Calculated properties

Within r2SCAN molecular dynamics, the recoil ejection of H from the surface of hydroxylated MgO(111), with 13.1 bridging OH per nm² (kick along the outward normal to the H atom, which has 1 H-O bond to the surface and is outermost, 0.91 nm² cell at 0 K, one trajectory after a recoil of 5.644 eV) is found to have a perpendicular kinetic energy E⊥ of H at 1.81 fs of 2.99 eV, a perpendicular kinetic energy E⊥ of H at 4.72 fs of 0.96 eV, a perpendicular kinetic energy E⊥ of H at 9.66 fs of 0.38 eV and a perpendicular kinetic energy E⊥ of H at 16.9 fs of 0.21 eV. Within r2SCAN molecular dynamics, the recoil ejection of H from the surface of hydroxylated β-Ga2O3(010), with 5.8 terminal OH and 5.8 bridging OH per nm² (single recoil event of 5.703 eV, outermost H knocked outward at 0° to the surface normal, 1 H-O bond to the substrate, 1.37 nm² supercell at 0 K) is found to have a perpendicular kinetic energy E⊥ of H at 1.79 fs of 3.18 eV, a perpendicular kinetic energy E⊥ of H at 4.55 fs of 1.04 eV, a perpendicular kinetic energy E⊥ of H at 9.21 fs of 0.40 eV, a perpendicular kinetic energy E⊥ of H at 15.95 fs of 0.24 eV and a perpendicular kinetic energy E⊥ of H at 23.96 fs of 0.20 eV.